| formula | symmetry | functional | result |
|---|---|---|---|
| AlCr3V4 | P4/mmm, #123 | r²SCAN | quadrupole coupling size (Al) 0.385 MHz; highest NQR line (Al) 0.115 MHz |
| PuSr2Cs2O6 | C2/m, #12 | r²SCAN+U | quadrupole coupling size (Sr) 68.0 MHz; highest NQR line (Sr) 11.3 MHz |
| Fr2VOF4·H2O | C2/c, #15 | r²SCAN+U | quadrupole coupling size (H) 0.239 MHz; highest NQR line (H) 0.188 MHz |
| CdCl2·2H2O | C2/m | r²SCAN+rVV10 | quadrupole coupling size (Cl) 10.4 MHz; highest NQR line (Cl) 5.48 MHz |
| BiCu4Ba2Sb3 | P-4m2, #115 | r²SCAN | quadrupole coupling size (Bi) 753 MHz; highest NQR line (Bi) 125 MHz |
| GaPtMg2La | I4mm, #107 | r²SCAN | quadrupole coupling size (Mg) 4.25 MHz; highest NQR line (Mg) 1.20 MHz; field gradient Vzz (Ga) -3.91 ×10²¹ V/m²; field gradient's asymmetry (Ga) 0.00; quadrupole coupling size (Ga) 16.2 MHz; highest NQR line (Ga) 8.09 MHz |
| VKCsS3 | C2/m, #12 | r²SCAN+rVV10 | quadrupole coupling size (K) 1.37 MHz; highest NQR line (K) 0.690 MHz; field gradient Vzz (V) 5.57 ×10²¹ V/m²; field gradient's asymmetry (V) 0.60; quadrupole coupling size (V) 7.01 MHz; highest NQR line (V) 1.45 MHz |
| TiFeSbO6 | P-31c, #163 | r²SCAN+U | quadrupole coupling size (O) 4.82 MHz; highest NQR line (O) 1.29 MHz |
| NpNa2CsI8 | P2/m, #10 | r²SCAN+U | quadrupole coupling size (Na) 0.870 MHz; highest NQR line (Na) 0.437 MHz |
| InBaCl3 | P21/m, #11 | r²SCAN+rVV10 | quadrupole coupling size (In) 47.9 MHz; highest NQR line (In) 7.75 MHz |
| Zn3MgCsP3 | Pmm2, #25 | r²SCAN | quadrupole coupling size (Mg) 7.06 MHz; highest NQR line (Mg) 2.02 MHz |
| Bi2Ba2Si4O13 | C2/c, #15 | r²SCAN | quadrupole coupling size (Bi) 260 MHz; highest NQR line (Bi) 42.6 MHz |
| C2H14CuF8N2O4V2 | P-1, #2 | r²SCAN+U+rVV10 | quadrupole coupling size (Cu) 104 MHz; highest NQR line (Cu) 52.8 MHz; field gradient Vzz (V) 3.40 ×10²¹ V/m²; field gradient's asymmetry (V) 0.40; quadrupole coupling size (V) 4.28 MHz; highest NQR line (V) 0.902 MHz |
| SrMgF4 | P21/c | r²SCAN | quadrupole coupling size (Mg) 2.07 MHz; highest NQR line (Mg) 0.611 MHz |
| Mn2NiN2 | I4/mmm, #139 | r²SCAN | quadrupole coupling size (Mn) 14.6 MHz; highest NQR line (Mn) 4.35 MHz; field gradient Vzz (N) 0.25 ×10²¹ V/m²; field gradient's asymmetry (N) 0.00; quadrupole coupling size (N) 0.122 MHz; highest NQR line (N) 0.091 MHz |
| TiLuO3Cl | C2/m, #12 | r²SCAN | quadrupole coupling size (Ti) 16.5 MHz; highest NQR line (Ti) 3.36 MHz; field gradient Vzz (Cl) 1.41 ×10²¹ V/m²; field gradient's asymmetry (Cl) 0.22; quadrupole coupling size (Cl) 2.79 MHz; highest NQR line (Cl) 1.40 MHz |
| CaZr2Pt2 | I4/mmm | r²SCAN | quadrupole coupling size (Zr) 36.9 MHz; highest NQR line (Zr) 11.1 MHz |
| C8H16CuF6N4O4V | P2/c, #13 | r²SCAN+rVV10 | quadrupole coupling size (V) 14.0 MHz; highest NQR line (V) 2.99 MHz |
| CsMnAcBr6 | P-31c | r²SCAN+U+rVV10 | quadrupole coupling size (Mn) 4.68 MHz; highest NQR line (Mn) 1.40 MHz; field gradient Vzz (Ac) 8.90 ×10²¹ V/m²; field gradient's asymmetry (Ac) 0.00; field gradient Vzz (Br) 9.40 ×10²¹ V/m²; field gradient's asymmetry (Br) 0.90 |
| MgHfZn11 | C2/m | r²SCAN | quadrupole coupling size (Hf) 365 MHz; highest NQR line (Hf) 71.2 MHz |
| In3Ce2Li | P63/mmc, #194 | r²SCAN | quadrupole coupling size (In) 227 MHz; highest NQR line (In) 37.1 MHz |
| Pt4PdMnAs | P4/mmm, #123 | r²SCAN | quadrupole coupling size (As) 19.9 MHz; highest NQR line (As) 9.97 MHz |
| FeMnSc | Imma, #74 | r²SCAN | quadrupole coupling size (Mn) 23.5 MHz; highest NQR line (Mn) 6.99 MHz; field gradient Vzz (Fe) -2.75 ×10²¹ V/m²; field gradient's asymmetry (Fe) 0.36 |
| ZnTi2HfN | P4/mmm, #123 | r²SCAN | quadrupole coupling size (Ti) 56.0 MHz; highest NQR line (Ti) 12.0 MHz; field gradient Vzz (Zn) 1.30 ×10²¹ V/m²; field gradient's asymmetry (Zn) 0.00; quadrupole coupling size (Zn) 3.83 MHz; highest NQR line (Zn) 1.15 MHz |
| Ca4BiAsBr2 | P2/m | r²SCAN+rVV10 | quadrupole coupling size (As) 32.5 MHz; highest NQR line (As) 17.2 MHz |
| PdBiSbO6 | P312, #149 | r²SCAN | quadrupole coupling size (Sb) 77.0 MHz; highest NQR line (Sb) 23.1 MHz; field gradient Vzz (O) -12.7 ×10²¹ V/m²; field gradient's asymmetry (O) 0.39; quadrupole coupling size (O) 7.86 MHz; highest NQR line (O) 2.29 MHz |
| Zn2Pt9Ni | P4/mmm, #123 | r²SCAN | quadrupole coupling size (Zn) 0.261 MHz; highest NQR line (Zn) 0.078 MHz |
| Ca5Ga2Bi | I4/mcm | r²SCAN | quadrupole coupling size (Bi) 25.5 MHz; highest NQR line (Bi) 4.25 MHz |
| InLaGe | P3m1, #156 | r²SCAN | quadrupole coupling size (In) 135 MHz; highest NQR line (In) 22.5 MHz; field gradient Vzz (Ge) 0.99 ×10²¹ V/m²; field gradient's asymmetry (Ge) 0.00; quadrupole coupling size (Ge) 4.68 MHz; highest NQR line (Ge) 0.781 MHz |
| LiMnF4·H2O | Pnma, #62 | r²SCAN+U | quadrupole coupling size (Mn) 27.0 MHz; highest NQR line (Mn) 8.02 MHz; field gradient Vzz (O) -14.3 ×10²¹ V/m²; field gradient's asymmetry (O) 0.81; quadrupole coupling size (O) 8.87 MHz; highest NQR line (O) 2.42 MHz |
| CdKRbBr4 | P21/m, #11 | r²SCAN+rVV10 | quadrupole coupling size (K) 1.24 MHz; highest NQR line (K) 0.695 MHz; field gradient Vzz (Cd) 2.88 ×10²¹ V/m²; field gradient's asymmetry (Cd) 0.32 |
| Cr2InBaO8 | P-3, #147 | r²SCAN+U | quadrupole coupling size (In) 103 MHz; highest NQR line (In) 17.0 MHz; field gradient Vzz (Cr) 5.11 ×10²¹ V/m²; field gradient's asymmetry (Cr) 0.26; quadrupole coupling size (Cr) 18.5 MHz; highest NQR line (Cr) 9.37 MHz |